DD-PBE0 on HSE06 geometries predicts that a niobium–vacancy defect pair (Nb_{Zr}–Vac_{O}) in monoclinic zirconia (q = -2, S = 1/2, 4-fold coordinated O site with a mean Zr–O distance of 2.21 Å, approximate C1 symmetry) has a net spin on all the Nb atoms of 0.85 electrons, a net spin on all the O atoms of 0.19 electrons and a net spin on all the Zr atoms of -0.04 electrons.